Calculated properties

compound & case & theory & shortest bond length between an H atom of the adsorbate and an Cu atom of the surface [Å] & largest Δd(C-H) on adsorption [Å] \\
\hline
B(NMe2)3 adsorbed on bare Cu(111) & associative (non-dissociative) adsorption at 1.14 nm⁻² & r²SCAN+rVV10 & 2.26 & 0.016 \\